Simulation summary

When a film with its surfaces parallel to the (001) planes of NaP (sodium monophosphide) (thickness ~10 Å, Li replacing the outermost Na atoms) is calculated with vdW-DF, the conduction band minimum below the vacuum level is 2.08 eV. We ran HSE06+D3 on a sheet of Sn3PtS8 (R-3m) (1 layer) and found that its E$_{vac}$ − E$_{VBM}$ is 7.10 eV.